formula; symmetry; case; functional; remark; result
NiAuSn6; R-3; -; PBEsol; -; bulk modulus K 71 GPa
SmAg2Ge2; No. 139; -; PBEsol+U+SOC; -; net spin moment 1.18 Bohr magnetons per atom
La2Si2O7; No. 227; -; MACE-MPA-0 (machine-learned potential); -; "longitudinal sound velocity vl (polycrystalline) 7.466 km s⁻¹; transverse acoustic velocity vT in polycrystalline form 4.092 km s⁻¹; Debye temperature ΘD from the average sound velocity 602.1 K"
Sr2RuAgZn6; No. 12; -; PBEsol; without LO-TO splitting; ω_max(Γ) 309 cm^-1
ordered Hg0.5Zn0.5Te; No. 156; -; Stillinger-Weber (force field); -; atomic volume 30.9 Å³/atom
PbS3; No. 11; at 1.5 GPa; GW (G0W0@HSE06); doubtful; "calculated direct gap Eg,dir 0.801 eV; median of the energy distribution of optical transitions 2.823 eV"
FePd6Cu; No. 123; -; EAM (force field); -; bulk modulus K 188 GPa
OsBi6O12; R-3; at 12 GPa; PBEsol; -; atomic volume 13.6 Å³/atom
C5H12O4; No. 82; at 4 GPa; MS-B86bl; -; electron effective mass m* 0.79 m0
C4Cl3CoO4Ge; No. 146; -; PET-OMat-S+D3(BJ) (machine-learned potential); -; "Hill shear modulus 4.06 GPa; VRH-averaged elastic modulus E 10.46 GPa; elastic stiffness c11 13.45 GPa; elastic stiffness c12 6.69 GPa; elastic stiffness c13 2.84 GPa; elastic stiffness c33 22.62 GPa"
InAl7As7P; No. 8; biaxially strained by -1.5% in the (100) plane; r²SCAN; -; "hole eff. mass (directional harmonic avg.) 0.310 m0; energy difference ΔE with respect to the unstrained lattice 5.700 meV atom⁻¹; average in-plane stress (tensile positive) -2.668 GPa"
BaAgCuSb2; No. 129; -; AM05; -; atomic volume 24.2 Å³/atom